Simulation summary

When CuInAsO5 (Pbam) is calculated with r²SCAN+rVV10, the density is 6.42 g/cm³ and the cohesive energy is 4.39 eV/atom.
We ran r²SCAN+U on orthorhombic Li3CoMnAlMo2O8 (C222, no. 21) and found that its density is 5.18 g/cm³ and its energy above competing phases is 59 meV/atom.
We ran r2SCAN meta-GGA on monoclinic Ba2Ag(PO4)2 (C2/m, no. 12) and found that its density is 4.38 g/cm³, its energy above competing phases is -6 meV/atom and its cohesive energy is 5.39 eV/atom.
When tetragonal Sc2SnO2 (I4/mmm, no. 139) is calculated with r2SCAN meta-GGA, the density is 4.68 g/cm³, the energy above competing phases is 82 meV/atom, the cohesive energy is 6.08 eV/atom and the states at Fermi level is 0.17 per eV per atom.
When monoclinic Ni3TiO5 (Cm, no. 8) is calculated with r²SCAN+U, the density is 5.53 g/cm³.
When ThCo2 (R-3m) is calculated with r2SCAN meta-GGA, the density is 11.93 g/cm³ and the cohesive energy is 5.16 eV/atom.
We ran r2SCAN meta-GGA on orthorhombic CoAgSnGe2 (Pmmn, no. 59) and found that its density is 8.06 g/cm³, its cohesive energy is 3.65 eV/atom and its states at Fermi level is 0.384 per eV per atom.
When orthorhombic Mg3VO4 (Cmmm, no. 65) is calculated with r2SCAN meta-GGA, the density is 4.12 g/cm³, the energy above competing phases is 18 meV/atom and the cohesive energy is 5.42 eV/atom.
We ran r2SCAN meta-GGA on orthorhombic Sr8Ni4O15 (Pmmm, no. 47) and found that its density is 5.51 g/cm³, its energy above competing phases is 30 meV/atom, its cohesive energy is 5.06 eV/atom and its states at Fermi level is 0.24 per eV per atom.
We ran r2SCAN meta-GGA on trigonal Pd10In7 (P-31m, no. 162) and found that its density is 10.34 g/cm³, its energy above competing phases is 67 meV/atom, its cohesive energy is 3.92 eV/atom and its states at Fermi level is 0.35 per eV per atom.
When tetragonal Au2WTe4 (I-42m, no. 121) is calculated with r²SCAN+rVV10, the density is 8.57 g/cm³ and the cohesive energy is 3.70 eV/atom.
When monoclinic Sn2GeO6 (P21/c, no. 14) is calculated with r²SCAN+rVV10, the density is 6.79 g/cm³, the energy above competing phases is 32 meV/atom and the cohesive energy is 5.03 eV/atom.